Task: estimate the HSE06 result for V_O near the SiO2/Si0.75Ge0.25(001) interface, Si0.75Ge0.25 strained to Si (4.5 Å into the amorphous SiO2 from interface 2, at a site bonded to 2 Si) (remark: one site in one model; one charge is only metastable; this method missed its lab check).
Answer: (+1/0) charge transition level above the VBM of Si0.75Ge0.25 -2.13 eV, distance below the Si0.75Ge0.25 CBM of the Fermi level at which charge states +1 and 0 have equal formation energy 3.05 eV, (+1/0) charge transition level above the VBM of amorphous SiO2 1.99 eV and trap level (+1/0) below E_C of a-SiO2 5.48 eV